HSE06 on r2SCAN geometries run on β-Ga2O3 (C2/m) with Ce on 4.17% of the Ga sites (1.6×10²¹ cm⁻³), periodic array of neutral dopants, site beside 6 O, at the undoped r2SCAN lattice, site symmetry m, no spin-orbit coupling (remark: this method missed its lab check; other states lie between the host-like edges) finished: calculated E_g(doped) − E_g(undoped), taken between host-like band edges = 0.169 eV
r2SCAN run on beta-Ga2O3 (C2/m), vacancy of O, in its lowest form at each charge (remark: not checked against measurements) finished: minimum principal component of the elastic dipole tensor, charge state +2, Fermi level at the valence band maximum (positive for expansion) = 2.8 eV, middle principal elastic dipole moment at charge +2, Fermi level at VBM (sign convention: positive expands the crystal) = 5.3 eV, highest elastic dipole principal value for the defect with charge +2, Fermi level at the top of the valence band (expansion positive) = 9.5 eV
r2SCAN-D4//ωB97X-D3(BJ) run on gas-phase dissociative electron attachment e⁻ + VO(OMe)2 → VO(OMe) + OCH3⁻ (remark: not checked against measurements) finished: thermodynamic threshold (T = 0 K) = 3.23 eV
ωB97M-V//ωB97X-D3(BJ) run on gas-phase OH⁺ formation via e⁻ + HfCl3(OH) → HfCl3 + OH⁺ + 2e⁻ (remark: not checked against measurements) finished: thermodynamic threshold (T = 0 K) = 18.76 eV
r2SCAN+rVV10 run on surface-hydroxylated m-ZrO2(-111) (4.5 OH_br/nm²), Cl atom (bonded to Zr of the surface; accepting 2 H bonds from O) of reacted SiMe3Cl (split into C3H9Si (on O) and Cl (on Zr)), adsorbed at a surface density of 0.75 × 10¹⁴ per cm² (remark: other products may be lower) finished: r(Cl_ads–Zr_surf) = 2.66 Å, smallest hydrogen–acceptor separation in hydrogen bonds donated to this atom by oxygen = 1.99 Å, vertical distance above the highest heavy atom of the adsorbate-free surface = 1.1 Å
rev-vdW-DF2 run on the reaction Mo((CH3)3CN)2(N(CH3)2)2* → Mo((CH3)3CN)2(N(CH3)2)* + N(CH3)2* on Mo(111) (remark: this method missed its lab check) finished: E_a from the adsorbed reactant = 0.18 eV, transition-state energy relative to the gas-phase reactant = -4.60 eV
r2SCAN+rVV10 run on bare C54-TiSi2(001), surface Ti atom (bonded to 8 Si, and to F of the adsorbate; 0.1 Å above the adsorbate-free surface's top heavy atom) beside intact adsorbed SiF4, coverage 0.64 per nm² (remark: the thin slab distorts; the surface is metastable, as it has a lower form; a bond of the surface opens) finished: length of the shortest titanium–silicon bond = 2.59 Å, Ti-Si bond length (max) = 3.06 Å, surface–adsorbate Ti–F bond length = 2.06 Å
HSE06 run on ZnO (zinc oxide), Cu substitutional on Zn (Cu(Zn)), most stable geometry for each charge state (remark: not checked against measurements) finished: Fermi level above E_V at which the stable charge state changes between +1 and 0, for a hydrostatic volume change of -1.5% = 0.177 eV, Fermi level above E_V at which the stable charge state changes between +1 and 0, for a hydrostatic volume change of +1.5% = 0.198 eV, thermodynamic transition level ε(+1/0) relative to the valence band maximum under -2% biaxial strain in the (001) plane = 0.245 eV, thermodynamic transition level ε(+1/0) relative to the valence band maximum under +2% biaxial strain in the (001) plane = 0.237 eV, thermodynamic transition level (+1/0) relative to the valence band maximum, uniaxial stress along [100] giving -1% strain, energetically preferred orientation = 0.181 eV, thermodynamic transition level (+1/0) relative to the valence band maximum, uniaxial stress along [100] giving +1% strain, energetically preferred orientation = 0.200 eV
ωB97M-V/SMD//B3LYP-D4 with no outer waters run on the aqueous conversion of [SnF(OH)4(H2O)]⁻ (octahedral, singlet) to [SnF(OH)4]⁻ (trigonal bipyramidal, singlet), balanced by liquid water (remark: not checked against measurements) finished: ΔG° at 25 °C = -1.3 kJ/mol
RPBE run on single Au adatom on the bare Ti termination of TiN(111), unreacted adsorbed state (remark: the same calculation in r2SCAN+rVV10 missed its lab check; the program warned about an electronic state; the slab's magnetism may be an artefact) finished: binding energy relative to the free atom (positive = bound) = 3.59 eV
r2SCAN ΔSCF run on amorphous In-Ga-Zn-O (In:Ga:Zn = 1:1:4), O atom (of a hydroxyl; neighbours Ga at 1.92 Å (which has 4 O), Zn at 2.09 Å (4 O), Zn at 2.14 Å (4 O); H at 1.004 Å; 1.0 Å from the defect) at interstitial H (charge +1; as a hydroxyl; nearest metals Ga at 2.5 Å, Zn at 2.5 Å, Zn at 2.5 Å, Zn at 2.6 Å and Zn at 2.9 Å) (remark: a learned potential made the glass; without the cell's charged background, about 0.2 eV higher per unit of positive charge) finished: O 1s core-level shift (CLS) from the mean O binding energy in the pristine film = 2.07 eV
HSE06 run on β-silicon nitride, S substitutional on N (S(N)), N site with Si coordination number 3 and average bond distance 1.73 Å, supercell moment 0 μB for charge +1, 1 μB for charge 0 (remark: one charge is never the lowest (negative U); from an extrapolated curve; such values missed their lab check) finished: reorganization energy in charge state 0, from the optimized geometry of charge state +1 = 2.14 eV